First-principles data

## LiMgInO3 (010) surface (Imm2, No. 44), 8.6 Å thick film
SevenNet-0+D3(BJ) (machine-learned potential) results
E_surf: 1.2 J m⁻²